With r2SCAN, we obtain for Ga2B3As3Sb2 in #44 (at p = 16 GPa) a density of states within about 0.2 eV of the Fermi level of 0.140 states/eV per atom.
With r2SCAN, we obtain for Ga3Al2P3Sb2 in #44 a lowest optical phonon at the zone centre (negative if imaginary) of 55.32 cm⁻¹.
Calculations on Ti4ZnSiC2 in P-6m2 with HISS yield a calculated band gap of 0.00 eV.
Calculations on NbRuRhCu in #47 with r2SCAN yield a calculated band gap of 0.00 eV.
With LDA, we obtain for Ge7Si in #8 a calculated smallest direct gap of 0.224 eV.
With MACE-MPA-0 (machine-learned potential), we obtain for V7Cu in #229 a longitudinal speed of sound in a polycrystal of 5.903 km/s, a transverse speed of sound in a polycrystal of 2.746 km/s and an elastic Debye temperature of 390.9 K.
Calculations on SrSn2 in #164 with SG4 yield a formation energy of -0.56 eV per atom.
With r2SCAN, we obtain for Hf2InN in #166 a volume of 16.8 Å³ per atom.